Calculated properties

At the r²SCAN+rVV10 with HSE06 band edges level, interstitial S in CsLiHgS2 in Cmme shows a double donor level (+2/+1) above Ev of 0.34 eV, a double donor level (+2/+1) below Ec of 3.15 eV, a donor level (+1/0) above Ev of 0.60 eV, a donor ionization energy (+1/0) of 2.89 eV, a transition level (0/−2) above Ev of 2.77 eV and a transition level (0/−2) below Ec of 0.72 eV.
According to DD-RSH-CAM, a C monovacancy in 2H-SiC in P63mc (remark: further charges may be stable) has a zero-phonon transition energy for hole capture by the q = +1 defect of 1.77 eV, a reorganization energy for hole capture by the q = +1 defect of 0.41 eV, a mean phonon energy ħω for hole capture at q = +1 of 73 meV, a HR factor S, lower limit (h⁺ capture, charge state +1) of 5.5, a classical barrier height Eb for nonradiative h⁺ capture at q = +1 of 1.15 eV and a peak photon energy emitted if hole capture by the +1 charge state is radiative of 1.37 eV.
According to r²SCAN, orthorhombic Sc5As4Te(010) surface in Immm (top layer Sc5As4Te, then Sc5As4Te) has an As surface-atom displacement along the outward normal, referenced to the slab center of 0.03 Å and a Te surface-atom displacement along the outward normal, referenced to the slab center of 0.43 Å.
At the HSE level, the (010) surface of anorpiment (As2S3) (top layer S, then S and As, from the bulk band edges) shows a valence band maximum below the vacuum level of 6.42 eV.
At the r²SCAN+rVV10 level, Mo2Sb2O11 in R-3m shows a layer thickness between outermost atomic planes of 8.98 Å, a single-layer strain on separation from the parent crystal of 0.4 %, a layer-to-layer distance in the crystal of 8.27 Å and a nearest atom-pair distance across the interlayer gap of 3.17 Å.
According to r²SCAN+rVV10 with HSE06 band edges, Zr replacing Dy in rhombohedral DyNaSe2 in R-3m (remark: further charges may be stable) has an emission bandwidth at 300 K for hole capture by a center of charge 0 of 0.33 eV.
At the r²SCAN with HSE06 band edges level, C on Al's site in Al2CS in P-4m2 shows a donor level (+1/0) above Ev of 1.15 eV and a donor ionization energy (+1/0) of 0.04 eV.
According to r²SCAN with HSE06 band edges, Si on V's site in ScVO2(SeO3)2 in P21/c has a zero-phonon transition energy for electron capture by the q = 0 defect of 2.03 eV, a reorganisation energy λ for electron capture by a centre of charge 0 of 1.46 eV, a mean phonon energy of the q → q − 1 electron-capture transition with q = 0 of 53 meV and a classical nonradiative multiphonon (NMP) barrier for electron capture in charge state 0 of 0.05 eV.
At the r²SCAN level, the (01-11) surface of Ba5Ta4O15 in P-3m1 (ending in BaO2 over O, from the bulk band edges) shows a valence band maximum below the vacuum level of 5.99 eV.
According to r²SCAN+rVV10, HfHTeBr in R3m has an exfoliation energy of 19.0 meV Å⁻², an exfoliation energy of 55 meV/atom, a work function difference ΔΦ between the two faces of the monolayer of 0.95 eV and a layer thickness between outermost atomic planes of 3.83 Å.
At the r²SCAN with HSE06 band edges level, Sb replacing Te in monoclinic V2BaTeO8 in P21/c (in the growth that favours it most) (remark: further charges may be stable) shows a formation energy in the +1 charge state with the Fermi level at the valence band maximum of -1.27 eV.
At the r²SCAN+rVV10 level, a random substitutional alloy of Ca1.875Sr1.125SiO in Pnma (remark: The cell didn't keep the structure that is given, since the atoms of one kind of site moved 0.30 Å together, so its values are those of a distorted form) shows a mixing enthalpy of 20.9 meV/atom, an Ω (regular solution model) of 0.149 eV per shared site, a ρ of 3.24 g/cc and an excess volume relative to Vegard's law of 0.3 %.